Crystal  Case  Method  Remark  Result
bare rutile TiO2(110)  surface Ti atom (bonded to 5 O, and to Cl of the adsorbate; 1.3 Å below the adsorbate-free surface's top heavy atom; one of 3 alike) beside the adsorbed product of the step TiCl4 → TiCl3* + Cl*, coverage 0.87 per nm²  HSE06 ΔSCF on r2SCAN+rVV10 geometries  its lab check passed, but had no case like this; its calibration, in a metal, may not carry over; the product may have lower forms; less sure, as electrons probably drifted into a level that the hole pulls down; less sure for a transition metal in a compound  Ti 2p3/2 core-level binding energy (CLBE, from the surface's pre-adsorption vacuum level, aligned to one measured peak) 464.24 eV
pristine TiN(100)  surface Ti atom (bonded to 5 N, and to Cl of the adsorbate; 0.1 Å above the adsorbate-free surface's top heavy atom; one of 2 alike) beside the adsorbed product of the step TiCl3* → TiCl2* + Cl* (earlier: TiCl4 dissociates at its bond to Cl), adsorbate coverage of 0.86 per nm²  RPBE ΔSCF on r2SCAN+rVV10 geometries  its lab check passed, but had no case like this; its calibration, in a metal, may not carry over; the product may have lower forms  BE(Ti 2p3/2) relative to the Fermi edge with single-line experimental calibration 455.25 eV